Computed values

| Formula | Symmetry | Theory | Remark | Debye-averaged speed of sound [km/s] | max. P-wave velocity V$_P$ over all directions [km/s] | Minimum sound velocity over all directions [km/s] | Polycrystalline specific acoustic impedance ρv_L [MRayl] | κ$_{min}$ (Cahill, 300 K) [W/m-K] |
|---|---|---|---|---|---|---|---|---|
| CoGeNb | F$\bar{4}$3m | r²SCAN | - | 4.06 | 6.47 | 3.64 | 52.8 | 1.06 |
| AgBiNb$_6$ | Cmcm | r²SCAN | metallic, and in good metals electrons carry most of the heat | 1.79 | 4.65 | 1.03 | 35.9 | 0.52 |
| Ca$_2$Fe$_2$KLa$_2$O$_{12}$SbTi | P$\bar{1}$ | r²SCAN | - | 3.38 | 5.97 | 2.69 | 26.1 | 0.98 |
| Ca4HfTi3O12 | P21/c | r²SCAN | - | 5.24 | 8.37 | 4.37 | 39.9 | 1.43 |
| B$_2$CsInN$_2$ | P$\bar{6}$m2 | r2SCAN+rVV10 | - | 1.00 | 8.40 | 0.42 | 17.4 | 0.66 |
| Ca2Sn3GeP4 | R-3m | r²SCAN | - | 3.10 | 5.68 | 2.37 | 20.9 | 0.66 |